ZnGaInO4 [No. 10], H–Ga defect pair (H_i–Ga_Zn), ordered alloy | PBE0 | binding energy (positive if they attract) (Ga_Zn(+1) + H_i(+1) → Ga_Zn–H_i(+2)) -0.48 eV
Nb4B3C2(110) slab [No. 63], Nb termination above Nb and C | DFT-r2SCAN | work function 3.95 eV
wurtzite CdSe [No. 186], Br substitutional on Se (Br_Se) | r2SCAN+rVV10 with HSE06 band edges | transition level above valence band (+1/0) 1.57 eV | transition level below conduction band (+1/0) 0.02 eV
Sc0.25Dy0.75AlO3 [No. 62], disordered solid solution | DFT-r2SCAN | formation energy -3.63 eV/atom